First-principles data

crystal & symmetry & theory & result \\
\hline
PdPt2Au & R-3m & r²SCAN & enthalpy of formation -0.02 eV atom⁻¹ \\
CoRuO2(BO3) & P21/c, No. 14 & r2SCAN+U & largest site-resolved magnetic moment 2.50 Bohr magnetons; μ_0M_s 0.00 T; energy by which FM order is favored over the best competing order -145 meV per magnetic atom \\